GaAlSb₂ (Pmn2₁) | SevenNet-l3i5 (machine-learned potential) | Voigt–Reuss–Hill shear modulus 17.01 GPa | isotropic Young's modulus in the Voigt–Reuss–Hill (VRH) scheme 44.02 GPa | νH 0.294 | Vickers hardness HV from an empirical formula 2.568 GPa | longitudinal wave speed cL in a polycrystal 3.513 km/s | S-wave velocity of the polycrystalline material 1.898 km/s [experimental value: Al0.5Ga0.5Sb (alloy, F-43m): Knoop hardness = 335 kgf/mm² (polycrystal)]
HfSi₃O₈ (Fmm2), at 3 GPa | HSE06@PBE | calculated direct band gap 6.587 eV
Ag₂SiO₃ (Cmcm) | HSE06@PBE | calculated direct band gap 2.327 eV
WMoS₃Se (P3m1) | PBE0@PBE | calculated electronic band gap 1.86 eV
TaTi3Si4 (Pmmm), -3% uniaxial strain along [001] | PBE | calculated electronic band gap 0.00 eV
La2ScTl9 (P-3m1) | PBE | near-Fermi-level density of states (DOS, window half-width ≈ 0.4 eV) 0.528 states/eV per atom
rhombohedral MoS₂ | HSE06 | calculated direct band gap 2.205 eV
CuMn₂S₄ (Fd3̄m), at 1.5 GPa | r2SCAN | a-axis length 9.839 Å | ρ 4.207 g cm⁻³ | average nearest-neighbour interatomic distance 2.288 Å | mean distance between the manganese site and the 6 closest atoms 2.396 Å
CaCdZn₁₀ (P6/mmm), +3.6% uniaxial strain along [11-20], other dimensions held | LDA | near-Fermi-level density of states (DOS, window half-width ≈ 0.4 eV) 0.350 states/eV per atom
PtS₂, free-standing 2D crystal, on the lattice of PtSe2 | AM05 | E_vac − E_CBM 4.70 eV
BiSe (P6₃/mmc) | PBE | calculated electronic band gap 0.00 eV
Cr3Ta3C4 (P-3m1), at 5 GPa | LAK | near-Fermi-level density of states (DOS, window half-width ≈ 0.2 eV) 0.295 states/eV per atom | spin polarization near the Fermi level 2.32 % | largest local magnetic moment (spin contribution) 2.536 μB
SrCd₂As₂ (P3̄m1) | PBE+D4 | calculated electronic band gap 0.18 eV
In3ScAl2N6 (P31m) | AM05 | electron effective mass 0.19 mₑ
Mg₂TiGeO₆ (R3), -2.4% biaxial strain in the (10-10) plane | MACE-MPA-0 (machine-learned potential) | V/N 10.0 Å^3/atom
Cr₂PbGeI₂, free-standing 2D crystal | PBE (remark: doubtful) | near-Fermi-level density of states (DOS, window half-width ≈ 0.2 eV) 0.408 states/eV per atom | spin polarization near the Fermi level 67.74 %